Mg2PaN3 (space group Immm) by HSE -> calculated smallest direct band-gap energy Eg,dir 3.22 eV, calculated band gap with SOC 2.89 eV, calculated minimum direct band gap with spin-orbit coupling 3.01 eV
Lu₂(CN₂)₃ (space group R-3c, rhombohedral) by HSE -> calculated smallest direct band-gap energy Eg,dir 5.50 eV, calculated band gap with SOC 5.37 eV
Li₄MnRhO₆ (space group C2, monoclinic) by HSE -> calculated smallest direct band-gap energy Eg,dir 1.70 eV
MgMn3TiO8 (space group Cm) by r²SCAN+U -> calculated smallest direct band-gap energy Eg,dir 1.41 eV
Ag₂MnPuO₆ (space group R-3, rhombohedral) by HSE -> calculated smallest direct band-gap energy Eg,dir 1.15 eV
CoRh₂GeO₆ (space group R3, rhombohedral) by HSE -> calculated smallest direct band-gap energy Eg,dir 3.09 eV
Cu(H₃PO₄)₂(H₂PO₄)₂ (space group P-1, triclinic) by HSE -> calculated smallest direct band-gap energy Eg,dir 4.73 eV
Sr₅PbSe₆ (space group C2/m, monoclinic) by HSE -> calculated smallest direct band-gap energy Eg,dir 3.50 eV, calculated band gap with SOC 3.18 eV, calculated minimum direct band gap with spin-orbit coupling 3.29 eV